DFT results

## In2Al2As3P (space group Pmm2)
r2SCAN meta-GGA results
formation enthalpy: -0.51 eV atom⁻¹

## RbYSe2 (space group R-3m)
MS2 results
remark: doubtful: it includes the strain energy of another functional's geometry
formation enthalpy: -1.89 eV atom⁻¹

## Cu2MgSiO4 (space group C2/m)
SevenNet-l3i5 (machine-learned potential) results
formation enthalpy: -1.81 eV atom⁻¹

## Zn5S3Se2 (space group R3m)
PET-MAD-S 1.6 (machine-learned potential) results
formation enthalpy: -0.95 eV atom⁻¹

## fluorite-type YH2
r²SCAN+SOC results
formation enthalpy: -0.81 eV atom⁻¹
measured: formation enthalpy = -226 kJ/mol

## MgZn4Se2STe2 (space group Cm)
DFT (PBEsol) results
formation enthalpy: -0.67 eV atom⁻¹

## matlockite PbFCl
PET-MAD-S 1.6 (machine-learned potential) results
formation enthalpy: -2.06 eV atom⁻¹
measured: formation enthalpy = -534.7 kJ/mol (298 K)

## Li2InGaTe4 (space group I-4)
r²SCAN+D3(BJ)-ATM results
formation enthalpy: -0.75 eV atom⁻¹

## Sc3Cu2Sn3 (space group P-62m)
DFT (PBEsol) results
formation enthalpy: -0.52 eV atom⁻¹

## Zr2RuRh (space group Fm-3m)
DFT-LDA results
formation enthalpy: -0.69 eV atom⁻¹

## ZrCo3B (space group Pm-3m)
DFT-LDA results
formation enthalpy: -0.52 eV atom⁻¹

## Ti3VNiZn (space group Imm2)
DFT-LDA results
remark: doubtful: it includes the strain energy of another functional's geometry
formation enthalpy: -0.14 eV atom⁻¹

## RbKTl2Br4 (space group P2/m)
r2SCAN meta-GGA results
formation enthalpy: -1.57 eV atom⁻¹

## Li3PS4 (space group P-43m)
revTPSS results
formation enthalpy: -1.00 eV atom⁻¹

## GeSn5C2 (space group P3m1)
r2SCAN meta-GGA results
formation enthalpy: 0.63 eV atom⁻¹

## CsKNaAs (space group P-3m1)
r²SCAN+D3(BJ) results
remark: doubtful: it includes the strain energy of another functional's geometry
formation enthalpy: -0.50 eV atom⁻¹

## rhombohedral BaBiO3 (space group R-3)
SCAN results
remark: doubtful: it includes the strain energy of another functional's geometry
formation enthalpy: -1.98 eV atom⁻¹

## Sn2TiS5Se (space group Cm)
r2SCAN meta-GGA results
remark: doubtful: it includes the strain energy of another functional's geometry
formation enthalpy: -0.77 eV atom⁻¹

## Cd3HgSTe3 (space group Pm)
r²SCAN-L results
formation enthalpy: -0.45 eV atom⁻¹

## Ga2SeI4 (space group I4/mmm)
DFT (PBEsol) results
formation enthalpy: -0.29 eV atom⁻¹

## NbIrAgPt (space group Pmmm)
MACE-MPA-0 (machine-learned potential) results
formation enthalpy: -0.14 eV atom⁻¹

## ScHfSbO6 (space group P312)
r2SCAN meta-GGA results
formation enthalpy: -2.86 eV atom⁻¹

## Sc3Pd2Cu (space group P4/mmm)
DFT (PBEsol) results
formation enthalpy: -0.69 eV atom⁻¹

## Sc4TiNbIn6 (space group I4/mmm)
r2SCAN meta-GGA results
formation enthalpy: -0.42 eV atom⁻¹